Simulation summary

| compound | symmetry | case | theory | theoretical direct gap E_g,dir [eV] |
|---|---|---|---|---|
| Al₃Fe(001) surface | P4₂/mnm, #136 | 12.6 Å thick | HSEsol | 0.617 |